Computed values

Within r2SCAN, Sr2Ni3AuSb4 (C222) is found to have a lattice constant a of 6.461 Å, a lattice constant b of 6.467 Å and a lattice constant c of 10.40 Å.
Within r2SCAN, the Pb_{Al} defect in AlAgSiS4 (I-4, #82) (site fraction 1/5) is found to have a lattice constant a of 5.755 Å, a lattice constant c of 9.612 Å, a mean distance from the doped site to its 4 nearest neighbours of 2.688 Å and a change in volume per atom of 3.180 %.